First-principles data

Within DFT (r2SCAN), ZrMg4N4 in #2 is found to have a mean Bader basin volume (Mg) of 5.5 Å³, a mean Bader basin volume (Zr) of 12.5 Å³ and a mean Bader basin volume (N) of 20.2 Å³.